At the r²SCAN+rVV10 level, NaSO3F·H2O (Cc, No. 9) shows a heat of formation of -1.64 eV/atom.

According to r²SCAN+U, MnSr4O5 (C2/m, No. 12) has a heat of formation of -2.78 eV/atom.